Simulation summary

1. In3RbI4 (space group Cmmm): vdW-DF3-opt1 ΔEf -1.0 eV/atom
2. Al2Ru (space group I4/mmm): MACE-MPA-0 (machine-learned potential) ΔEf -0.7 eV/atom
3. Ga7P5Sb2 (space group R3m): PBEsol ΔEf -0.3 eV/atom
4. AlGa2P2As (space group Pmm2): PBEsol ΔEf -0.4 eV/atom
5. NiPdScCd (space group P-43m): PET-OMat-S (machine-learned potential) ΔEf -0.5 eV/atom
6. Mo4Rh8Co3Ir (space group Cm): HSE06 (remark: doubtful) ΔEf -0.3 eV/atom
7. Ca4SiGeO8 (space group Cmmm): PBEsol ΔEf -2.8 eV/atom
8. HgCd2MgS4 (space group I-42m): LDA ΔEf -0.8 eV/atom